Computed values

CoPt4Cu7 (P2/m) by r²SCAN+rVV10 (remark: doubtful: it includes the strain energy of another functional's geometry) => energy of mixing from Co5Cu7 and Pt5Cu7 in the Cmmm structure -44.51 meV/atom